Simulation summary

We ran DFT (r2SCAN) on orthorhombic Au$_2$GeSe$_3$ [Imm2, #44] and found that its mean atomic volume is 25.3 Å^3/atom.

We ran PET-OMAD-S (machine-learned potential) on AuCu3-type Pd$_3$Y and found that its incompressibility is 137 GPa.